Simulation summary

initially clean Ge(100)-p(2×2) (asymmetric dimers) with 0.8 HF/nm² added, recoil ejection of F from the surface, outermost F atom with 1 F-Ge bond to the surface, 5.239 eV recoil along the outward surface normal, 1.28 nm² cell, 0 K, single trajectory; r2SCAN molecular dynamics; force pulling the F back (at 7.73 fs) 3.07 eV/Å; force pulling the F back (at 16.61 fs) 2.28 eV/Å; force pulling the F back (at 27.11 fs) 1.52 eV/Å; force pulling the F back (at 40.61 fs) 0.63 eV/Å; force pulling the F back (at 55.61 fs) 0.34 eV/Å
reconstructed a-Al2O3 surface with OH, further modified with 0.9 HF per nm², recoil ejection of F from the surface, individual trajectory of fluorine recoiling perpendicularly outward from 0.72 Å below the slab's highest atom, initial kinetic energy 8.697 eV, 1 F–Al bond to the surface, 0 K, 1.11 nm² cell; r2SCAN molecular dynamics (remark: a learned potential made the glass); force pulling the F back (at 5.89 fs) 3.59 eV/Å; force pulling the F back (at 12.51 fs) 3.26 eV/Å; force pulling the F back (at 18.81 fs) 2.61 eV/Å; force pulling the F back (at 27.42 fs) 1.92 eV/Å; force pulling the F back (at 37.92 fs) 1.09 eV/Å; force pulling the F back (at 48.42 fs) 0.65 eV/Å
HF-modified a-InGaZnO4 (3.4 HF per nm² added to the bare surface), recoil ejection of F from the surface, individual trajectory of fluorine recoiling perpendicularly outward from 0.90 Å below the slab's highest atom, initial kinetic energy 6.529 eV, 1 F–In bond to the surface, 0 K, 1.16 nm² cell; r2SCAN molecular dynamics (remark: the fragment may still share charge with the slab where its flight was stopped; a learned potential made the glass); force pulling the F back (at 62.66 fs) 0.43 eV/Å; force pulling the F back (at 76.16 fs) 0.19 eV/Å